DFT results

Pd2PtLa2(0 1 0) slab [Immm, no. 71], thickness t = 13.3 Å by MACE-MPA-0 (machine-learned potential) -> surface energy 0.71 J/m2
ThRuSi3 [I4mm], (100) surface, 8.4 Å film by PET-OMat-S (machine-learned potential) -> surface energy 1.44 J/m2